Calculated properties

Si-terminated C54-TiSi2(111) slab with one C-for-Si substitution in its top atomic layer, a < b < c setting, C relaxes off-site by rev-vdW-DF2 (remark: this method missed its lab check on pure metals; the clean surface is partly reconstructed) => substitutional incorporation energy (C supplied by gaseous CH4 minus 2 H2, displaced Si going to crystalline Si) 2.26 eV, impurity segregation energy, E(this site) − E(same site type 4.4 Å deep) -1.60 eV
Ga in place of one Mo atom 0.7 Å below the stepped Mo(321) surface by RPBE on rescaled rev-vdW-DF2 geometries (remark: the same calculation in rev-vdW-DF2 missed its lab check on pure metals) => substitution energy E_sub with GaH3 gas minus 3/2 H2 as the Ga reservoir and solid Mo as the Mo reservoir -2.34 eV, impurity segregation energy, E(this site) − E(same site type 4.0 Å deep) -1.18 eV
one Zr atom filling a single Ir vacancy 4.4 Å beneath the Al/Ir-terminated (110) facet of IrAl by BEEF-vdW on rescaled rev-vdW-DF2 geometries (remark: the same calculation in rev-vdW-DF2 missed its lab check on pure metals) => substitution energy of Zr for Ir relative to bulk Zr and bulk Ir 2.19 eV
one zinc atom replacing a host atom 1.9 Å beneath the (0001) face of ferromagnetic cobalt by rev-vdW-DF2 (remark: this method missed its lab check on pure metals) => Zn_Co defect formation energy (μ_Zn from solid Zn, μ_Co from ferromagnetic bulk Co) 0.25 eV, impurity segregation energy, E(this site) − E(same site type 4.0 Å deep) 0.10 eV